{"formula": "aqueous oxidation of the Si-Si bond of SiF-Si at a corner of a ten-atom cage cut from silicon and capped with H, as on a (111) face (a cluster model of silicon) by H2O2 with F⁻", "case": "3 further explicit waters, etchant at 1 mol/L, its parts already together, multistep oxidation", "xc": "ωB97M-V/SMD//B3LYP-D4", "remark": "this method missed its lab check; the change with temperature is unreliable", "largest free energy barrier at 80 °C measured from the reactants or any preceding minimum [kJ mol⁻¹]": 82.5, "lg(k/s⁻¹) per bond from Eyring theory at 80 °C and c(preassociated etchant) = 1 mol/L": 0.7}
{"formula": "aqueous-phase Si–C scission by OH⁻ in the SiF3-CH2CH2SiH3 cluster model of SiC or SiCO", "case": "3 further explicit waters, etchant at 1 mol/L, associative path", "xc": "ωB97M-V/SMD//B3LYP-D4", "remark": "this method missed its lab check; the change with temperature is unreliable", "largest free energy barrier at 80 °C measured from the reactants or any preceding minimum [kJ mol⁻¹]": 144.2, "log₁₀(k_TST/s⁻¹) per bond (80 °C, [etchant] = 1 M)": -8.5}
{"formula": "the aqueous cleavage of the Si-O bond of Si(CH3)2-O in the ring Si(CH3)2O(SiH2O)2 (a cluster model of a low-k organosilicate) by H3PO4", "case": "3 further explicit waters, etchant at 1 mol/L, direct path with no adduct", "xc": "ωB97M-V/SMD//B3LYP-D4", "remark": "this method missed its lab check; the change with temperature is unreliable", "largest free energy barrier at 80 °C measured from the reactants or any preceding minimum [kJ mol⁻¹]": 110.1, "log₁₀(k_TST/s⁻¹) per bond (80 °C, [etchant] = 1 M)": -3.4, "largest free energy barrier at 160 °C measured from the reactants or any preceding minimum [kJ mol⁻¹]": 126.8, "log₁₀(k_TST/s⁻¹) per bond (160 °C, [etchant] = 1 M)": -2.3}
{"formula": "Si-O bond rupture in the Si(CH2CH2CF3)(OH)2-OSiH3 model cluster by OH⁻(aq), representing a low-k film or a silane monolayer", "case": "3 further explicit waters, etchant at 1 mol/L, associative path", "xc": "ωB97M-V/SMD//B3LYP-D4", "remark": "this method missed its lab check; the change with temperature is unreliable", "largest free energy barrier at 80 °C measured from the reactants or any preceding minimum [kJ mol⁻¹]": 55.9, "log₁₀(k_TST/s⁻¹) per bond (80 °C, [etchant] = 1 M)": 4.6}
{"formula": "aqueous Ge-O scission with H3PO4 as the etching species (Ge(OGeH3)(OH)2-OGeH3 cluster for GeO2)", "case": "3 further explicit waters, etchant at 1 mol/L, associative path", "xc": "ωB97M-V/SMD//B3LYP-D4", "remark": "this method missed its lab check; the change with temperature is unreliable", "largest free energy barrier at 80 °C measured from the reactants or any preceding minimum [kJ mol⁻¹]": 42.7, "log₁₀(k_TST/s⁻¹) per bond (80 °C, [etchant] = 1 M)": 6.5, "largest free energy barrier at 160 °C measured from the reactants or any preceding minimum [kJ mol⁻¹]": 61.0, "log₁₀(k_TST/s⁻¹) per bond (160 °C, [etchant] = 1 M)": 5.6}
{"formula": "reaction Ge(GeH3)(OH)2-GeH3 + H2O (Ge-Ge cleavage, aqueous, Ge cluster model)", "case": "no further explicit waters, etchant at 1 mol/L, direct path with no adduct", "xc": "ωB97M-V/SMD//B3LYP-D4", "remark": "this method missed its lab check; the change with temperature is unreliable; ωB97M-V's barriers for Ge and SiGe are far above those from measured etch rates", "largest free energy barrier at 80 °C measured from the reactants or any preceding minimum [kJ mol⁻¹]": 168.2, "base-10 logarithm of the per-bond Eyring rate (s⁻¹) in neat water at 80 °C": -12.0, "largest free energy barrier at 160 °C measured from the reactants or any preceding minimum [kJ mol⁻¹]": 175.4, "base-10 logarithm of the per-bond Eyring rate (s⁻¹) in neat water at 160 °C": -8.2}
{"formula": "cleavage of the aluminum-nitrogen (Al-N) bond of the AlN model cluster AlF2(H2O)-NHAl(OH)2(H2O) by H2O2 in water, the O-O bond of H2O2 remaining whole", "case": "3 further explicit waters, etchant at 1 mol/L, a path on which the metal first binds the new group", "xc": "ωB97M-V/SMD//B3LYP-D4", "remark": "this method missed its lab check; the change with temperature is unreliable; the metal has fewer neighbors than in many solids, so may react far more easily than its film; the metal may hold too few waters; ωB97M-V's barriers on metals are below measured ones; forms with a further bridge, which can be much lower, were left out", "largest free energy barrier at 80 °C measured from the reactants or any preceding minimum [kJ mol⁻¹]": 63.3, "log₁₀(k_TST/s⁻¹) per bond (80 °C, [etchant] = 1 M)": 3.5}
{"formula": "aqueous In-N scission with the HF/H3O⁺ pair as the etchant (In(OH)F(H2O)-NHIn(OH)2(H2O) cluster for InN)", "case": "3 further explicit waters, etchant at 1 mol/L, its parts already together, a path on which the metal first binds the new group", "xc": "ωB97M-V/SMD//B3LYP-D4", "remark": "this method missed its lab check; the change with temperature is unreliable; the metal has fewer neighbors than in many solids, so may react far more easily than its film; the metal may hold too few waters; ωB97M-V's barriers on metals are below measured ones; forms with a further bridge, which can be much lower, were left out", "largest free energy barrier at 80 °C measured from the reactants or any preceding minimum [kJ mol⁻¹]": 71.8, "lg(k/s⁻¹) per bond from Eyring theory at 80 °C and c(preassociated etchant) = 1 mol/L": 2.2}
{"formula": "aqueous H2O2 oxidation of Si–H in Si(OSiH3)2(SiH3)-H with HF present, a native-oxide-on-silicon cluster model", "case": "3 further explicit waters, etchant at 1 mol/L, its parts already together, multistep oxidation", "xc": "ωB97M-V/SMD//B3LYP-D4", "remark": "this method missed its lab check; the change with temperature is unreliable", "largest free energy barrier at 80 °C measured from the reactants or any preceding minimum [kJ mol⁻¹]": 140.8, "lg(k/s⁻¹) per bond from Eyring theory at 80 °C and c(preassociated etchant) = 1 mol/L": -8.0}
{"formula": "reaction of the OH⁻ anion with TaO(OH)2–OTaO(OH)2 (model compound for Ta2O5) that cleaves the Ta–O linkage in water", "case": "no further explicit waters, etchant at 1 mol/L, hydrolysis", "xc": "ωB97M-V/SMD//B3LYP-D4", "remark": "this method missed its lab check; the change with temperature is unreliable; rough, as its top isn't a saddle; the metal has fewer neighbors than in many solids, so may react far more easily than its film; the metal may hold too few waters; with so few waters the barrier may be far off; ωB97M-V's barriers on metals are below measured ones; forms with a further bridge, which can be much lower, were left out", "largest free energy barrier at 80 °C measured from the reactants or any preceding minimum [kJ mol⁻¹]": 70.1, "log₁₀(k_TST/s⁻¹) per bond (80 °C, [etchant] = 1 M)": 2.5}
{"formula": "the aqueous oxidation of the Si-H bond of Si(SiH3)F2-H (a cluster model of silicon) by H2O2 with HF", "case": "3 further explicit waters, etchant at 1 mol/L, its parts already together, multistep oxidation", "xc": "ωB97M-V/SMD//B3LYP-D4", "remark": "this method missed its lab check; the change with temperature is unreliable", "largest free energy barrier at 80 °C measured from the reactants or any preceding minimum [kJ mol⁻¹]": 94.6, "lg(k/s⁻¹) per bond from Eyring theory at 80 °C and c(preassociated etchant) = 1 mol/L": -1.1}
{"formula": "SiH3-SiH3 + HF reaction in water (Si–Si cleavage, cluster model of Si)", "case": "1 further explicit water, etchant at 1 mol/L, direct path with no adduct", "xc": "ωB97M-V/SMD//B3LYP-D4", "remark": "this method missed its lab check; the change with temperature is unreliable; a structure keeps a stray imaginary mode", "largest free energy barrier at 80 °C measured from the reactants or any preceding minimum [kJ mol⁻¹]": 152.8, "log₁₀(k_TST/s⁻¹) per bond (80 °C, [etchant] = 1 M)": -9.7}